DFT (PBEsol) gives a homoepitaxial Ru adatom at the A step of Ru(0001) (square microfacet, Ge in every third edge site) (remark: the same calculation in r2SCAN+rVV10 missed its lab check on barriers; functionals disagree on its spin; the added element's arrangement is assumed) an activation energy for step descent via the exchange mechanism, starting at the upper edge of 0.581 eV and a Schwoebel barrier for exchange at the step edge (descent saddle less terrace saddle) of 0.069 eV.
HSE06 on r2SCAN geometries gives the Cu interstitial at a 1SSF(4,2) on (0001) in SiC (P6_3mc, no. 186) (6H, Zhdanov sequence towards the Si face, q = +1) (remark: not checked against measurements) a segregation energy at the lowest site near the fault centre, negative if bound, from the lower-energy side of the polar fault of -0.002 eV.
ωB97M-V/SMD//B3LYP-D4 with 12 explicit outer waters predicts that the aqueous equilibrium [Co(C10H12N2O8)(H2O)]²⁻ ⇌ [Co(C10H12N2O8)(OH)]³⁻ + H⁺ (ligand, in any protonation state: ethylenediaminetetraacetate) (remark: this method missed its lab check; the method's mean absolute error on like measurements is 1.6 log units) has an acidity constant pK_a at 25 °C of 14.5 and a standard Gibbs energy of reaction (Δ_rG°) at 25 °C of 83.0 kJ/mol.
RPBE//r2SCAN+rVV10 predicts that the reaction Bi (second layer) + Si (top layer) → Bi (top layer) + Si (second layer) (direct exchange between the top two layers; the two bonded atoms swap places directly, with no adatom or vacancy to help) on biaxially strained (−1.5%) clean Si(001)-(2×1) (periodic surface cell, 2.29 nm²) (remark: not checked against measurements) has a ΔE‡_rev, largest rise from a minimum to a saddle of 1.75 eV.
CCSD(T)//ωB97X-D3(BJ) gives the gas-phase dissociation ZnMe2(SMe2) → ZnMe(SMe2) + CH3 (remark: not checked against measurements) a BDE(0 K) of 3.23 eV.
BEEF-vdW + harmonic transition-state theory on rescaled rev-vdW-DF2 geometries and vibrations predicts that inward diffusion of N at the Al-terminated NiAl(100) surface (the most weakly bound atom of an adsorbed layer of 10.6 N atoms/nm² (7 per cell), with the others left on the surface, from its most stable site on the surface to that up to 2.15 Å deep) (remark: not checked against measurements) has a log10 k (k in s⁻¹) at 200 °C of -50.8, a log10 k (k in s⁻¹) at 300 °C of -39.7 and a log10 k (k in s⁻¹) at 400 °C of -31.8.
r2SCAN+rVV10 gives a polar orthorhombic Hf0.5Zr0.5O2(001) thin film (space group Pca2_1) with silicon-terminated CoSi2(001) top and bottom electrodes shorted together (single-domain ordered alloy with 10 cation layers, abrupt contacts to fluorite-type CoSi2 strained to the film's lattice, zero of polarization at cubic fluorite) (remark: not checked against measurements; the electrode is strained by up to 5.1%) an electric field across the film thickness (negative when opposing the polarisation) of 0.0 MV/cm.
r2SCAN on HSE06 geometries predicts that an yttrium–zirconium defect pair (Y_Hf–Zr_Hf) in baddeleyite-type HfO2 (charge +1, spin 1, about C1 symmetry, nucleus: O with 3 Hf at 2.08 to 2.36 Å and 1 O at 2.27 Å, 2.67 Å from the atom with the most spin) (remark: in a test radical the isotropic part was over 25% off the all-electron value) has a ¹⁷O A_iso of -43.5 MHz and a ¹⁷O dipolar hyperfine coupling T (A∥ = a_iso + 2T) of -30.3 MHz.
r2SCAN meta-GGA predicts that an In atom (bonded to 5 O; 3.03 Å from the defect) at an O vacancy (charge +2; the missing O was bonded to 3 In; nearest metals In at 2.5 Å, In at 2.6 Å, In at 3.0 Å, Zn at 3.2 Å and Zn at 3.4 Å) in amorphous mixed oxide of indium, gallium and zinc in the atomic proportions 3:1:2 (remark: not checked against measurements; a learned potential made the glass; without the cell's charged background, about 0.2 eV higher per unit of positive charge; with the core hole its sign may differ) has an initial-state ΔBE(In 1s) vs. the In mean in the defect-free film of -0.12 eV and an initial-state indium 1s core-electron binding energy minus that of the same atom without the defect of 0.03 eV.
LAK on r2SCAN geometries predicts that an O atom (bonded to 2 In and 2 Zn; to 2 In and 1 Zn without the defect; 3.39 Å from the defect) at an O vacancy with one H 3.3 Å away (charge -1; as H on metal; the missing O was bonded to 3 In and 1 Zn; the metals nearest to the vacant site are In at 1.8 Å, In at 1.9 Å, In at 2.0 Å, In at 3.4 Å and In at 3.5 Å) in amorphous oxide of In and Zn in the atomic ratio 2:1 (remark: such values missed their lab check; a learned potential made the glass; metals trap two of the electrons, and in HSE06 such forms are almost never as stable as charge +1) has a nuclear quadrupole coupling constant C_Q of ¹⁷O of 2.65 MHz.
r2SCAN+rVV10 predicts that polar orthorhombic Hf0.5Zr0.5O2 (space group 29) with cation-site Be at 3.12% and compensating O vacancies on 1.56% of the O sublattice ((001) film biaxially strained by 0%, one Zr16Hf15BeO63 SQS, P reversal in 32 f.u., lowest path found, path unconstrained) has a V/N_cation at the transition state of 33.56 Å³ and a calculated band gap (at the transition state) of 4.4 eV.
r2SCAN+rVV10 on rescaled r2SCAN geometries gives Br at a vacancy trap on the Al sublattice of Al3Ti (I4/mmm, no. 139) (symmetry-distinct Al site of lowest energy, 4 Br–Ti and 8 Br–Al contacts, vacancy creation included, Br via conversion of HBr to H2, elemental Al reservoir) (remark: not checked against measurements) a solution energy without ZPE correction of 2.31 eV and an energy of dissolution (r2SCAN ZPVE included) of 2.31 eV.
ωB97M-V/SMD//B3LYP-D4 with no outer waters gives the aqueous conversion of [Ba(C10H12N2O8)(H2O)2]²⁻ (roughly dodecahedral, singlet, ligand bound by 2 amine N and 4 carboxyl O) to [Ba(C10H12N2O8)(H2O)3]²⁻ (capped square antiprismatic, singlet, ligand bound by 2 amine N and 4 carboxyl O) (balanced by liquid water; ligand, in any protonation state: ethylenediaminetetraacetate) (remark: not checked against measurements) a standard free energy change ΔG° at 25 °C of 2.9 kJ/mol.
rev-vdW-DF2 predicts that the reaction IrF6* → IrF5* + F* on Si-terminated IrSi(011) (axes b < a < c) precovered with 7.6 Cl per nm² (1.57 nm² cell) (remark: this method missed its lab check on clean surfaces' barriers; the barrier may be too high, as the path starts above the reactants' lowest state; the layer rearranges into a higher form than its reference, and a lower one may exist; the saddle is mainly another motion than the bond's breaking; the clean surface's value is doubtful) has a transition-state energy relative to that on the clean surface, both referenced to the gas phase of 2.15 eV.
rev-vdW-DF2 predicts that the reaction Ti(CH3CH(CH3)O)3* → TiO(CH3CH(CH3)O)2* + CH3CHCH3* on N/Ti-terminated TiN(100) (remark: this method puts whole depositions too far uphill) has a reaction energy E_rxn, non-interacting separate adsorbates of -0.62 eV.
HSE06 hybrid DFT predicts that an ordinary Si–O bond near the interface between the SiO2 film and the GaN(1-100) surface (1.3 Å into the amorphous SiO2 from interface 1, total charge 0, reaction: among the atoms of Si-O + a free H atom, a step that forms O-H) (remark: one path at one site in one model; a more direct path may be much lower; not checked against measurements) has an energy of the transition state relative to the neutral site alone and a free H atom of 1.24 eV.